Calculated properties

Be-alloyed rock-salt MgO containing 5 Be in place of Mg per 16 formula units, single-domain crystal at 0 K modeled by one zero-stress SQS, strain held fixed, space group P1, pseudocubic lattice constants a ≤ b ≤ c by r2SCAN+rVV10 with PBEsol's Born charges and ε∞ (remark: this method missed its lab check; r2SCAN+rVV10 misses the rise in permittivity seen in real (Be,Mg)O films) → average static dielectric constant 11.4, a-axis static dielectric constant 13.8, static dielectric tensor component εbb 9.58, c-axis static dielectric constant 10.6
amorphous WO3 surface bearing 4.1 OH groups per square nanometer, a model of the native oxide on W metal, reaction O-H* + Ru(tmm)(CO)3 → O-Ru(CO)3(tmm·H)* (Ru(tmm)(CO)3 = tricarbonyl(trimethylenemethane)ruthenium) at a full inhibitor layer of (dimethylamino)trimethylsilane (bound by SiMe3(NMe2) + H* → SiC3H9* + C2H7N; 2.7 per nm²), 1.46 nm² supercell, gas pressure 10 Pa by transition-state theory on rev-vdW-DF2//r2SCAN+rVV10 (remark: not checked against measurements; a higher saddle may lie on the way; one patch of a glass that a learned potential made; with estimated vibrations) → Arrhenius activation energy of the reaction from the adsorbed state at 250 °C 3.04 eV, decadic logarithm of the rate coefficient in s⁻¹ for reaction out of the adsorbed state at 250 °C -16.3, log10 of the back-reaction rate constant in s⁻¹ at 250 °C 12.3, base-10 logarithm of the per-site forward rate in s⁻¹ at 250 °C, assuming no reverse reaction -26.7
reaction Rh(C2H4)2(Cp)* → Rh(cyclo[CCHCHCHCH])(C2H4)2* + H* on Rh(111) precovered with 5.1 O per nm², simulation cell of 1.57 nm² in the surface plane by harmonic transition-state theory on r2SCAN+rVV10//rev-vdW-DF2 (remark: the same calculation in rev-vdW-DF2 missed its lab check on clean surfaces' barriers; any barrier to entering the layer is left out; the slab's lower magnetic state isn't used; may be too fast, as any rise to the separated fragments isn't counted) → log10 of the unblocked reaction probability per gas-surface encounter at 300 °C (no blocking by the layer) 0.0
gaseous SeO2Br, name: bromodioxoselenium by ωB97M-V//ωB97X-D3(BJ) (remark: not checked against measurements) → IE_ad (rearranged cation structure) 8.93 eV, vertical electron affinity (VEA) 3.99 eV, adiabatic electron affinity Eea 4.50 eV, anion vertical detachment energy 4.70 eV
Ruddlesden-Popper phase Ba2HfO4, film with 0% equibiaxial strain in the (001) plane, I4/mmm symmetry, Ruddlesden-Popper prototype cell axes, a ≤ b by LDA (remark: the same calculation in PBEsol on the r2SCAN+rVV10 structure missed its lab check) → clamped-ion permittivity ε∞,a 4.42, b-axis optical permittivity 4.42, ε^∞_cc 4.56
cubic TiN [Fm-3m], bound F–vacancy pair, with the vacancy on the Ti site,, F coordinated by 3 Ti and 4 N, vacancy formation energy included, F from HF releasing H2, removed Ti referenced to elemental Ti by PBEsol on rescaled r2SCAN geometries (remark: not checked against measurements) → solution energy without ZPE correction 7.17 eV, solution energy with zero-point vibrational energy (ZPVE) evaluated at the r2SCAN level 7.14 eV
hexagonal La2O3 [P-3m1], interstitial H, charge 0, spin 1/2, about D3d symmetry, nucleus: H with 6 O at 2.47 Å and 6 La at 2.74 to 2.75 Å, part of the defect and with the most spin by HSE06 (remark: this charge is never the stable one) → ¹H isotropic hyperfine coupling constant 1157 MHz, ¹H anisotropic hyperfine constant b (A∥ = a + 2b) 2.44 MHz, net unpaired spin inside the atomic Voronoi polyhedron 0.654 electrons, PAW-sphere s spin population of the atom 0.310 electrons
Ni(CH3N(CH3)CH2C(CH3)O) adsorbed on Ni/Si-terminated NiSi(010) (axes b < a < c) by rev-vdW-DF2 → sum of net atomic Bader charges over the adsorbate -1.43 e, work function change upon adsorption at one adsorbate per 1.16 nm² -1.05 eV, ω_max of the adsorbate (harmonic) 3049 cm^-1